* khatyrkite (Al$_2$Cu), palladium on the copper site (Pd$_{Cu}$), sublattice concentration 1/8: r2SCAN electronic density of states near the Fermi level (within about 0.4 eV) 0.338 states/eV per atom
* TiVO4 [P-421m]: r2SCAN electronic density of states near the Fermi level (within about 0.4 eV) 0.348 states/eV per atom, degree of spin polarisation around E$_F$ 99.55 %, largest on-site spin moment 1.023 μB
* ordered CdSe$_{0.75}$S$_{0.25}$ [Pm$\bar{3}$m]: LDA electronic density of states near the Fermi level (within about 0.4 eV) 0.170 states/eV per atom
* WRuO4 [P-421m]: AM05 electronic density of states near the Fermi level (within about 0.4 eV) 0.300 states/eV per atom
* Ag$_2$Au$_3$In$_5$ [Pm]: LDA electronic density of states near the Fermi level (within about 0.4 eV) 0.344 states/eV per atom
* PtNiSi$_2$ [Pmc2$_1$], copper on the nickel site (Cu$_{Ni}$) (next to 2 Ni, 2 Pt and 6 Si), Cu doping level: 25%: SCAN electronic density of states near the Fermi level (within about 0.4 eV) 0.302 states/eV per atom
* PbGe$_5$ [C2/m]: PBE+D3 electronic density of states near the Fermi level (within about 0.4 eV) 0.183 states/eV per atom, polycrystalline shear modulus in the Voigt-Reuss-Hill approximation 29.30 GPa, Young's modulus (Voigt–Reuss–Hill average) 72.40 GPa
* CaCo$_4$O$_8$ [R$\bar{3}$m], phosphorus on the oxygen site (P$_{O}$) (site 2 of 2), sublattice concentration 1/16: PBE electronic density of states near the Fermi level (within about 0.4 eV) 0.586 states/eV per atom, degree of spin polarisation around E$_F$ -26.42 %, total magnetization of the cell 2.43 μB, largest on-site spin moment 0.374 μB
* MnFe$_6$Co [P4/mmm], palladium on the cobalt site (Pd$_{Co}$), sublattice concentration 1/4: PBE electronic density of states near the Fermi level (within about 0.4 eV) 0.972 states/eV per atom, degree of spin polarisation around E$_F$ 16.46 %, total magnetization of the cell 64.79 μB, largest on-site spin moment 2.426 μB
* MoN [P6$_3$/mmc]: PBEsol electronic density of states near the Fermi level (within about 0.4 eV) 0.447 states/eV per atom
* LaRuSi [P4/nmm], arsenic on the silicon site (As$_{Si}$), sublattice concentration 1/8: r2SCAN electronic density of states near the Fermi level (within about 0.4 eV) 0.619 states/eV per atom
* TaB [Fm$\bar{3}$m], neutral vacancy on the tantalum sublattice (V$_{Ta}$), calculated in a cell of 32 atoms: r2SCAN electronic density of states near the Fermi level (within about 0.4 eV) 0.182 states/eV per atom